[transition-state theory on r2SCAN+rVV10] organosilicate glass (SiCOH) with two methyl groups to three Si (modelled as Si27C18O45H54), one Cl2 molecule, at one cell's bottleneck, centred 1.74 Å from the nearest atom of the undisturbed glass, closest contact Cl to H 2.47 Å (remark: not checked against measurements; the glass is a bond-switching model; for the intact gas, which may also react with the glass; what the saddle joins is unconfirmed; a lower path may be missing; the top is approximate, as no saddle converged; uncertain by an order of magnitude or more; a real film may be far more permeable): log10 of the permeability in mol/(m s Pa) (that cell's, dilute gas, 200 °C) = -19.5, log10 of the permeability in mol/(m s Pa) (that cell's, dilute gas, 400 °C) = -18.2
[transition-state theory on PBE0-D3(BJ) on r2SCAN+rVV10 geometries] amorphous SiO2, one NH3 molecule (remark: not checked against measurements; a learned potential made the glass; uncertain by an order of magnitude or more; a real film may be far more permeable; in some cells a lower path may be missing): log10 of the permeability in mol/(m s Pa) (dilute gas, 200 °C, median over 5 cells) = -18.7, log10 of the permeability in mol/(m s Pa) (dilute gas, 400 °C, median over 5 cells) = -17.8, log10 of the permeability in mol/(m s Pa) (dilute gas, 900 °C, median over 5 cells) = -16.6